Computed values

We ran r²SCAN+rVV10 on the PtTeS/WSe2 vdW heterojunction (remark: unreliable, as it has next to no gap) and found that its interlayer binding energy per unit area is 16.91 meV/Å^2, its interlayer spacing is 3.32 Å and its interlayer dipole step is 0.296 eV.

When Cr3C(010) with a Ti2AlC(0001) overlayer is calculated with r²SCAN+rVV10, the ideal work of separation (W_sep) is 5.64 J/m2, the shortest film–substrate distance is 2.50 Å and the ΔΦ (film relative to the substrate) is 0.05 eV.

When oxygen substituting for arsenic at the Pt(001)/GaAs(001) interface (1.56×10¹⁴/cm²) is calculated with HSE06 hybrid DFT (remark: a coarse k-mesh; a lone dopant may differ; an idealized interface; the same calculation in r2SCAN failed its lab check on Si and Ge), the n-type SBH modulation by the interfacial dopant, relative to the undoped contact is -0.27 eV.

We ran r²SCAN+rVV10 on P3121 GeO2(10-10) on P-6m2 WC(11-20) (remark: an idealized interface; this method failed its lab check) and found that its inverse interfacial capacitance density at fixed ionic positions is -2.7 m²/F and its frozen-ion interfacial contribution to the equivalent oxide thickness is -0.9 Å.

When NiO(100) with a Ni(111) overlayer is calculated with r²SCAN+rVV10, the shortest film–substrate distance is 2.06 Å and the dipole potential step across the interface is 1.10 eV.

When β-AlGa0.75In0.25O3/β-Ga2O3 (substrate: β-Ga2O3(010)) is calculated with a dielectric-dependent hybrid + SOC (remark: this method failed a lab check: barrier for holes), the VBO (first layer − the second layer) is -0.069 eV.

When F-43m AlAs(100) on I-4 ZnAl2Se4(100) is calculated with r²SCAN+rVV10, the ideal work of separation (W_sep) is 2.31 J/m2, the shortest film–substrate distance is 2.36 Å and the dipole potential step across the interface is 0.02 eV.

When FePt(101)/Te2SO7(110) is calculated with r²SCAN+rVV10 with HSE06 band edges (remark: this method failed a lab check: a barrier's change between two metals on one substrate), the n-SBH is 2.27 eV and the p-SBH is 2.56 eV.

When MoO3(100) with a Pd7Se2(10-1) overlayer is calculated with r²SCAN+rVV10, the shortest film–substrate distance is 2.10 Å and the dipole potential step across the interface is -1.56 eV.

When Y dopant on the interfacial Ti site of the Ti5Si3(10-11)/Si(001) contact (1.69×10¹⁴/cm²) is calculated with HSE06 hybrid DFT (remark: the contact is strongly strained; an idealized interface; the same calculation in r2SCAN failed its lab check), the segregation energy from bulk Ti5Si3 is -1.40 eV.

We ran HSE06 hybrid DFT on aluminum replacing silicon at the interface between Ti5Si3(0001) and Si(111) (1.95×10¹⁴/cm²) (remark: another sort of site lies lower; the contact is strongly strained; an idealized interface; the same calculation in r2SCAN failed its lab check) and found that its site energy w.r.t. the main interface site (substitutional, bulk-like Si) is 1.47 eV, its energy for Si-site substitution in the third atomic layer of Si with respect to the main interfacial site is 0.76 eV, its energy for Si-site substitution in the second atomic layer of Si with respect to the main interfacial site is 0.00 eV, its site energy w.r.t. the main interface site (substitutional, 1st Si atomic layer) is 0.09 eV and its E(Si site, bulk Ti5Si3) − E(main interface site) is 1.40 eV.

When SrMg2Sb2(10-11) with a Bi2Al4O9(010) overlayer is calculated with r²SCAN+rVV10, the ideal work of separation (W_sep) is 0.58 J/m2, the shortest film–substrate distance is 2.04 Å and the dipole potential step across the interface is -1.05 eV.

We ran r²SCAN with hybrid band edges on a-Zr0.7Mg0.3O1.7 in contact with GaN (remark: a learned potential made the glass; this method failed a lab check: barrier for electrons) and found that its CBO (insulator − the semiconductor) is 1.399 eV.

When a-SiO2/largely crystalline HfO2 with a mixed CeO_x–SrO_x layer (75% Ce, 25% Sr) is calculated with r2SCAN meta-GGA (remark: a learned potential made the glass), the shift in threshold voltage is -0.599 V, the thickness added by the inserted layer is 2.842 Å and the energy per cation relative to the crystalline oxide is 0.130 eV.

We ran r²SCAN+rVV10 on HfSe2(0001) with a Cu2SiSe3(010) overlayer and found that its ideal work of separation (W_sep) is 0.22 J/m2, its shortest film–substrate distance is 3.45 Å and its dipole potential step across the interface is -0.19 eV.

When the WSSe/MoTeS vdW heterojunction is calculated with r²SCAN+rVV10 with HSE06 band edges (remark: this method failed a lab check: barrier for holes), the VBO (bottom layer − the top layer) is -0.951 eV.

When Ta2O5(110) (B-type pentoxide structure) with a Cr(110) overlayer is calculated with r²SCAN+rVV10 with HSE06 band edges, the n-SBH is 0.71 eV.

When BaAg5(11-21) with a PdCu3(100) overlayer is calculated with r²SCAN+rVV10, the ideal work of separation (W_sep) is 2.41 J/m2, the shortest film–substrate distance is 2.62 Å and the ΔΦ (film relative to the substrate) is 1.63 eV.

When Pt2Si(112)/Ca2SnO4(101) is calculated with r²SCAN+rVV10 with HSE06 band edges (remark: this method failed a lab check: a barrier's change between two metals on one substrate), the n-SBH is 1.45 eV and the p-SBH is 3.02 eV.

When Y2Si2O7(110) (thortveitite structure) with a Rh(001) overlayer is calculated with r²SCAN+rVV10, the interfacial separation is 2.10 Å.

When the InBi/Ge(111) contact is calculated with r2SCAN meta-GGA, the interface energy is 0.44 J/m2.

When tetragonal PbTiO3(210) with a Mg2NF(001) overlayer is calculated with r²SCAN+rVV10, the shortest film–substrate distance is 1.93 Å and the dipole potential step across the interface is 0.13 eV.

We ran r²SCAN+rVV10 on hexagonal MoS2(0001) with a ZnSnF6(01-12) overlayer and found that its ideal work of separation (W_sep) is 0.20 J/m2, its shortest film–substrate distance is 2.89 Å and its dipole potential step across the interface is 0.17 eV.

We ran r²SCAN+rVV10 on Fd-3m LaRu2(110) on Fdd2 Au2O3(010) (remark: this method failed a lab check: work of separation) and found that its ideal work of separation (W_sep) is 4.83 J/m2.

We ran r²SCAN+rVV10 on Bi4Te3(10-14) with a cubic GaN(110) overlayer and found that its ideal work of separation (W_sep) is 1.37 J/m2, its shortest film–substrate distance is 2.29 Å and its dipole potential step across the interface is 0.87 eV.

When YbIn(111)/Mg4Nb2O9(0001) is calculated with r²SCAN+rVV10 with HSE06 band edges (remark: this method failed a lab check: a barrier's change between two metals on one substrate), the n-SBH is 0.31 eV and the p-SBH is 4.94 eV.

When La in place of Co at the interface of CoSi2(001) on Si(001), sevenfold (1.69×10¹⁴ per cm²) is calculated with r2SCAN meta-GGA (remark: another sort of site lies lower; the contact is strongly strained; an idealized interface; this method failed its lab check), the site preference energy for Co substitution in the interface, measured from the main interface site is 0.00 eV, the energy of an interstitial at the interface relative to the main interface site is -0.06 eV, the E(Co site, bulk CoSi2) − E(main interface site) is 5.19 eV and the E(Si site, bulk CoSi2) − E(main interface site) is 4.86 eV.

We ran r²SCAN with HSE06 band edges on the PtTe/O-terminated diamond(100) contact (remark: this method failed its lab check) and found that its n-SBH is 2.58 eV and its p-SBH is 2.72 eV.

We ran r²SCAN+rVV10 on Zr(0001) on Mo2C(111) (ζ-Fe2N structure) (remark: this method failed its lab check) and found that its separation work is 4.41 J/m2, its interfacial work of adhesion (bounded above by 2γ of the metal) is 3.90 J/m2 and its wetting angle is 0 deg.

We ran r²SCAN+rVV10 on Fm-3m TbTe(100) on P-4m2 InGaP2(100) [zincblende (110)] and found that its shortest film–substrate distance is 2.68 Å and its dipole potential step across the interface is -1.21 eV.

When P-3m1 HfTe2(0001) on Cmc21 Cs2S3(110) is calculated with r²SCAN+rVV10 (remark: this method failed a lab check: work of separation), the ideal work of separation (W_sep) is 0.25 J/m2.

We ran r²SCAN+rVV10 on In(101) on CaMoO4(001) (scheelite structure) and found that its interfacial separation is 2.75 Å.